{"compound": "tetragonal Sr2AsF", "space_group": "P4/mmm", "system": "-3% biaxial strain in the (001) plane", "method": "LDA", "remark": "without LO-TO splitting", "ω_max(Γ) [1/cm]": 326}
{"compound": "trigonal B3AlIn2N6", "space_group": "P31m", "method": "PBEsol", "remark": "without LO-TO splitting", "ω_max(Γ) [1/cm]": 1093}
{"compound": "monoclinic ordered YSc0.5In0.5N2", "space_group": "C2/m", "system": "+2% biaxial strain in the (100) plane, other dimensions held", "method": "PBE", "remark": "without LO-TO splitting", "ω_max(Γ) [1/cm]": 526}
{"compound": "CsCl-type LiHg", "method": "PBE", "remark": "without LO-TO splitting", "ω_max(Γ) [1/cm]": 235}